cubic KZnF<sub>3</sub>(100)/hexagonal WS<sub>2</sub>(0001) | r²SCAN+rVV10 with HSE06 band edges | valence band offset ΔE<sub>v</sub> (positive if lower in the substrate): -2.63 eV | conduction band offset ΔE<sub>c</sub> (positive if lower in the substrate): 2.25 eV
cubic CaS(100)/rhombohedral NaInSe<sub>2</sub>(10-14) | r²SCAN+rVV10 with HSE06 band edges | valence band offset ΔE<sub>v</sub> (positive if lower in the substrate): -0.748 eV | conduction band offset ΔE<sub>c</sub> (positive if lower in the substrate): 0.866 eV
Im-3m Nb(110) on P4/mcc NbTe4(110), fit 2 | r²SCAN+rVV10 | ideal work of separation: 2.36 J m⁻² | shortest interatomic distance across the interface: 2.71 Å | contact potential difference Φ(film) − Φ(substrate): 0.670 eV
Fm-3m HoTe(100) on Fm-3m MnO(100) | r²SCAN+rVV10 (remark: this method failed a lab check: work of separation) | ideal work of separation: 1.00 J m⁻²
α-Al(111)/cubic YH<sub>2</sub>(111) stack | r²SCAN+rVV10 | ideal work of separation: 1.46 J m⁻² | shortest interatomic distance across the interface: 2.09 Å | contact potential difference Φ(film) − Φ(substrate): 1.19 eV
R-3m CuCrO2(1-102) on I4/mcm Ba3TiS5(001) | r²SCAN+rVV10 | ideal work of separation: 0.828 J m⁻² | shortest interatomic distance across the interface: 2.34 Å | interfacial dipole: 0.308 eV
Sn on an InAs(110) substrate | r²SCAN | interface energy E<sub>int</sub>: 0.374 J m⁻²
junction between ZnSe<sub>1−x</sub>Te<sub>x</sub> (x = 0.6875) and Zn<sub>0.1875</sub>Cd<sub>0.125</sub>Mg<sub>0.6875</sub>Se grown on InP(001) | HSE06+SOC | conduction band offset ΔE<sub>c</sub> (positive if lower in the first layer): -0.278 eV | valence band offset ΔE<sub>v</sub> (positive if lower in the second layer): 1.33 eV | calculated band gap of the first layer: 1.85 eV | calculated band gap of the second layer: 2.90 eV
P213 PdGa(100) on Cmc21 Ge2ON2(010) | r²SCAN+rVV10 (remark: this method failed a lab check: work of separation) | ideal work of separation: 2.00 J m⁻²
anti-Ruddlesden-Popper Na<sub>4</sub>OI<sub>2</sub>(001)/cubic InSb(100) stack | r²SCAN+rVV10 | ideal work of separation: 0.387 J m⁻² | shortest interatomic distance across the interface: 3.24 Å | interfacial dipole: -0.844 eV
cubic LaMg(100) contact on tetragonal AgInS<sub>2</sub>(101), coincidence cell 4 | r²SCAN+rVV10 with HSE06 band edges (remark: this method failed a lab check: a barrier's change between two metals on one substrate) | barrier height Φ<sub>Bn</sub>: -0.0498 eV | barrier height Φ<sub>Bp</sub>: 1.50 eV
hexagonal Pm(0001)/rhombohedral KYS<sub>2</sub>(10-14) stack | r²SCAN+rVV10 | shortest interatomic distance across the interface: 2.81 Å | interfacial dipole: 0.860 eV